{"compound": "Ti2NbSi6", "space_group": "C222, No. 21", "method": "MACE-MPA-0 (machine-learned potential)", "E_form [eV per atom]": -0.57}
{"compound": "CoAu2CuSn4", "space_group": "P3m1, No. 156", "method": "r2SCAN+rVV10", "remark": "doubtful: it includes the strain energy of another functional's geometry", "E_form [eV per atom]": -0.06}
{"compound": "V2Pd3", "space_group": "Cmcm", "method": "r2SCAN+rVV10", "remark": "doubtful: it includes the strain energy of another functional's geometry", "E_form [eV per atom]": -0.18}
{"compound": "Cs2Mg2Zn6AsP5", "space_group": "Fmm2, No. 42", "method": "r2SCAN", "E_form [eV per atom]": -0.51}